lithium hexafluoroarsenate (LiAsF6) (R-3, #148) was studied in r²SCAN, where its electronic permittivity equals 1.99, its lowest optical vibration equals 105 cm⁻¹, its highest vibration at Γ, with the longitudinal shift equals 753 cm⁻¹ and its frequency of Li in step with its own copies equals 323 cm⁻¹.
Ca3Y2Ti3O12 (Ia-3d, #230) was studied in r²SCAN, where its density equals 3.87 g/cm³, its energy above competing phases equals 19 meV/atom and its cohesive energy equals 6.67 eV/atom.